Calculated properties

Crystal  Symmetry  Case  Theory  GGA-PBEsol atomic volume [Å³/atom]  E_f (PBEsol) [eV per atom]
tetragonal YPt7Al4  I4/mmm, #139  compare: mixture  PBEsol  15.13  -1.019